DFT results

ZnO (hexagonal, P63mc) with 6.25% Ta occupancy on the Zn site (2.6×10²¹ cm⁻³), dopants neutral and periodically arranged, cell fixed at undoped r2SCAN, Wyckoff site symmetry 1, no SOC; LAK on r²SCAN geometries (remark: not checked against measurements; the host is distorted throughout the cell; another form is close in energy, and other methods may prefer it; its carriers are neither clearly free nor bound); center of the conduction-band Ta d level relative to the valence band edge 4.55 eV; conduction-band Ta d-level bottom (VBM set to zero) 3.58 eV; E_max(Ta d level in CB) − Ev 5.52 eV; Ta d-level occupancy (level in the CB) 0.0 %; weight on the Ta site of the Ta d level in the CB 51 %
molybdenum disilicide (I4/mmm), (001) cleavage through a layer of substitutional S on Si sites, C11b structure, S sheet of 2.44 nm⁻² or 1 per 4 primitive surface cells, uncharged cell, fracture plane between atomic layers spaced 1.33 Å, Si outermost on each face; DFT-r2SCAN; unrelaxed separation energy at an opening displacement of 2.2 Å 3.761 J/m²; unrelaxed cleavage energy at full separation 4.070 J/m²
hydroxylated α-cristobalite SiO2(101) (single silanols, 4.9 OH/nm²), band of the O-H stretch of weakly hydrogen-bonded OH bonded to Si (the lower in wavenumber of 2 such; 2 modes per cell) at the reacting site before the step O-H* + HfCp(NMe2)3 → O-Hf(C5H5)(NMe2)2* + HNMe2, computational cell 1.6 nm² in area; rev-vdW-DF2 (remark: not checked against measurements); IR intensity per cell from the dynamic dipole normal to the surface 33 km/mol
adsorbate-free Cu(111), surface Cu atom (bonded to 9 Cu, and to Si of the adsorbate; level with the adsorbate-free surface's top heavy atom; one of 2 alike) beside the adsorbed product of the step SiH3* → SiH2* + H* (earlier: SiH4 dissociates at its bond to H), coverage = 1.14/nm2; RPBE ΔSCF on r²SCAN+rVV10 geometries (remark: its lab check passed, but had no case like this; the product may have lower forms); Cu 2p3/2 binding energy (referenced to the Fermi level, calibrated to one measured line) 933.03 eV; Cu 2p3/2 CLS relative to the substrate component 0.22 eV
adsorbed Ni monomer on Si(100)-(2×1) with one H at each end of every surface dimer; HSE06//r²SCAN+rVV10 (remark: the same calculation in r2SCAN+rVV10 missed its lab check on barriers; the adatom is metastable, as it's lower once it enters or rearranges the surface; it may sink or react before it hops; it lies within the top layers, so is no ordinary adatom; the saddle lies beneath the surface); lowest hopping diffusion barrier 0.691 eV
bare Au(111), ordered monolayer of the carboxylic acid C7HF5O2 (R-COOH → RCOO* + ½ H2, R = pentafluorophenyl), 2.75 molecules per nm², 1 per cell; r²SCAN+rVV10 on rev-vdW-DF2 geometries (remark: this kind of calculation missed its lab check; such changes were mostly too negative; without the herringbone reconstruction); work function difference (coated minus uncoated) 0.65 eV
reaction HI* → H* + I* on Ru(0001) precovered with 1.9 (MeCp) per nm², slab area 1.59 × 10⁻¹⁴ cm² per cell; harmonic transition-state theory on rev-vdW-DF2 (remark: this method missed its lab check on clean surfaces' barriers; any barrier to entering the layer is left out); log10 γ (reaction probability per gas-phase collision with the surface, no blocking by the layer, 300 °C) 0.0
bare MgO(100), ligand transfer O* + POCl3 → O-POCl2* + Cl*, which hands Cl to a top Mg atom (originally bonded to 5 O), 1.41 nm² cell; ωB97M-V//r²SCAN+rVV10 (remark: not checked against measurements); reaction energy ΔEr from the isolated reactants to the product -1.86 eV
GaSb (F-43m), Te on Sb's site at the Sb core of the 30° Shockley partial, Burgers vector 1/6⟨112⟩, line along ⟨110⟩, glide plane (111), core structure: glide set, with its core atoms paired along the line, one defect per 17.3 Å of line; HSE06 on r²SCAN geometries (remark: the same calculation in r2SCAN missed its lab check in Si; includes the potential of a charged line, which depends on the cell; an electronic state is unsure); defect–dislocation binding energy at midgap EF, q = -1 at the core and q = +1 in the bulk, positive for attraction 0.37 eV; binding energy to the dislocation in charge state +1 (positive = attractive) -0.02 eV
TaF5(ads) → TaF4(ads) + F(ads) on TaSi2(10-12) (Si termination, Cl precoverage 7.9 nm⁻²), slab area 1.53 × 10⁻¹⁴ cm² per cell; harmonic transition-state theory on RPBE//rev-vdW-DF2 (remark: the surface itself rearranges; counts from the reactant's rearranged layer; the top may be too high, as its layer is in a higher form than the reactant's; may include a further rebuilding of the surface; may be too fast, as any rise to the separated fragments isn't counted); log10 γ (reaction probability per gas-phase collision with the surface, no blocking by the layer, 300 °C) -30.5
4H-silicon carbide (P6_3mc), point defect Ag_{Si}, 4H polytype, charge 0, spin 3/2, on the hexagonal site of Si, about C3v symmetry, nucleus: Si with 4 C at 1.85 to 1.88 Å, 3.12 Å from the atom with the most spin, mean of 3 alike; PBEsol on HSE06 geometries (remark: the isotropic part lacks core polarization); isotropic part of the ²⁹Si hyperfine tensor 2.43 MHz; b(²⁹Si) (A∥ = a + 2b) -0.25 MHz
β-silicon nitride, point defect Pd_{Si}, charge +1, spin 1/2, about Cs symmetry, nucleus: N with 2 Si at 1.75 Å and 1 Pd at 1.83 Å, 1.83 Å from the atom with the most spin; DFT-HSE06; a_iso(¹⁴N) 9.89 MHz; axial part b of the ¹⁴N hyperfine interaction (A∥ = a_iso + 2b) 11.8 MHz; quadrupolar coupling constant CQ for nitrogen-14 -1.70 MHz; quadrupole asymmetry parameter 0.87; Voronoi atomic spin population ρ 0.032 electrons; s-orbital spin population in the atom's PAW sphere 0.003 electrons
monoclinic hafnium oxide, (Ca_{Hf}–V_{O}) defect complex, O site (3 × Hf, 2.04–2.14 Å), q = -2; DFT-r2SCAN (remark: the vacancy's electrons may be shared out unevenly); Bader charge on a single O atom at 2.9 Å from the defect centre -1.32 e; avg. Bader charge (2 O sites, 3.1 Å from defect center) -1.31 e; Bader charge on a single O atom at 3.2 Å from the defect centre -1.35 e; avg. Bader charge (2 O sites, 3.3 Å from defect center) -1.36 e; Bader charge on a single O atom at 3.5 Å from the defect centre -1.38 e; Bader charge on a single Hf atom at 3.8 Å from the defect centre 2.64 e
bare Cu2O(111), F atom (bonded to Cu of the surface) of reacted HF (split into F (on Cu) and H (on O)), coverage 0.81 per nm²; r²SCAN ΔSCF on r²SCAN+rVV10 geometries (remark: not checked against measurements; another termination may be more stable; the surface is metastable, as it has a lower form; includes a rearrangement of the slab; other products may be lower); ΔBE(F 1s) vs. F bonded to H in HF(g) -6.31 eV; initial-state term of ΔEB(F 1s) relative to F attached to H in HF gas -1.77 eV; final-state contribution to the F 1s core-level shift relative to F bonded to H in gas-phase HF -4.54 eV
NH3(ads) → NH2(ads) + H(ads) on Rh(111) at a F precoverage of 11.9 nm⁻², slab area 1.01 × 10⁻¹⁴ cm² per cell; harmonic transition-state theory on RPBE//rev-vdW-DF2 (remark: any barrier to entering the layer is left out); log10 γ (reaction probability per gas-phase collision with the surface, no blocking by the layer, 300 °C) -15.7
product-side complex on the gas-phase ligand-exchange pathway from MoH2(O)Cl2 + AlH3 to MoH3(O)Cl + AlH2Cl, singlet spin state; ωB97X-D3(BJ) (ωB97X-V for some structures); S − ΣS(free reactants) at 298 K, 1 bar -148.7 J/(mol K)
adsorbate-free Ta(110), Cl atom (in ClH2Si; bonded to Si) of the adsorbed product of the step SiH2Cl2 → SiH2Cl* + Cl*, coverage = 0.81/nm2; RPBE ΔSCF on r²SCAN+rVV10 geometries (remark: its lab check passed, but had no case like this; the product may have lower forms); Cl 2p3/2 binding energy (referenced to the Fermi level, calibrated to one measured line) 199.18 eV
amorphous Si52N56H16 (a model of Si-rich SiN:H at 13 at.% H concentration), reaction Si-N + HBr → Si-Br + H-N of one molecule with one Si-N bond, at one 1.82 Å bond picked as typical, with the attacked Si bonded to 3 N and 1 Si, and the leaving N to 3 Si at angles of 104° and 113° to the bond, in the product; r²SCAN+rVV10 (remark: the glass is a bond-switching model; the molecule falls apart with no barrier; the attacked bond doesn't fully break); leaving-group distance d(Si–N_lg) at the attacked Si 2.02 angstrom; Si–Br distance (attacked atom to the molecule's Br) 2.47 angstrom; distance of the transferred hydrogen atom from the molecule's bromine atom 2.45 angstrom; interatomic distance between the departing N and the migrating H 1.04 angstrom
amorphous ZrO2, one triplet O2 molecule; transition-state theory on PBE0-D3(BJ) on r²SCAN+rVV10 geometries (remark: not checked against measurements; a learned potential made the glass; the search can miss sites where the gas takes an electron or reacts; for the intact gas, which may also react with the glass; uncertain by an order of magnitude or more; a real film may be far more permeable; in some cells the gas reacts beyond the saddle, or a lower path may be missing, or the gas is partly an ion, which semilocal DFT favours, or some of the gas's spin passes to the glass, or a structure isn't fully relaxed, or the top is approximate, as no saddle converged, or one of the path's saddles is unconfirmed, so the barrier may be too low); log10 permeability in mol/(m s Pa) at 25 °C (dilute-gas limit, median of 5 cells) -91.4; log10 permeability in mol/(m s Pa) at 200 °C (dilute-gas limit, median of 5 cells) -63.6; log10 permeability in mol/(m s Pa) at 400 °C (dilute-gas limit, median of 5 cells) -49.5
gas-phase protolysis Ni(EtCp)2 + HCOOH → Ni(EtCp)(HCOO) + EtCpH, EtCpH: 1-ethylcyclopentadiene; ωB97X-D3(BJ); ΔSr(T = 298 K, P = 1 bar) 27.4 J/(mol K); reaction zero-point energy change ΔE_ZPE -1.9 kJ mol⁻¹
adsorbate-free Mo(110), band of the C-H stretch of CH3 bonded to Al and Mo (the lower in wavenumber of 2 such; one mode per cell) at the reacting site after the step AlHMe2 → AlMe2* + H*, computational cell 1.1 nm² in area; rev-vdW-DF2 (remark: the product may have lower forms); avg. bond length (stretching bonds) 1.128 angstrom
NaCl-type MgO supercell (16 f.u.) with 2 Y substituting for Mg and 1 Mg vacancy, stress-free C2 cell, most stable ordering found, pseudocubic frame with a ≤ b ≤ c; DFT-PBEsol (remark: the same calculation in PBEsol on the r2SCAN+rVV10 structure missed its lab check); optical dielectric constant along the a axis 3.43; optical dielectric constant along the b axis 3.43; ε∞ along c 3.43
amorphous In-Ga oxide (In:Ga = 1:5), O atom (bonded to 3 Ga at 1.87 to 1.88 Å), defect-free, quenched sample 4; HSE06 on r²SCAN geometries (remark: such values missed their lab check; a learned potential made the glass); nuclear quadrupole coupling constant C_Q of ¹⁷O 6.74 MHz
breaking of the Si-N bond of the SiN_x model cluster Si(NH2)F2-NHSiH3 by the H3PO4/H3O⁺ pair in water, 3 extra explicit H2O, [preassociated etchant] = 1 M, associative mechanism; ωB97M-V/C-PCM//B3LYP-D4 (remark: this method missed its lab check); Gibbs free energy of the reactant complex relative to the separated reactants at 25 °C 18.8 kJ mol⁻¹; free energy of intermediate 1 (adduct) at 25 °C with respect to the separated reactants -25.7 kJ mol⁻¹; ΔG of TS2 vs. separated reactants (H transfer, 25 °C) -2.8 kJ mol⁻¹; ΔG(separated reactants → adduct Int2) at 25 °C -45.2 kJ mol⁻¹; Gibbs free energy of TS3 (Si-O bond formation) relative to the separated reactants at 25 °C -19.5 kJ mol⁻¹; Gibbs energy of the third reaction intermediate (adduct) minus the summed Gibbs energies of the individual reactants at 25 °C -67.6 kJ mol⁻¹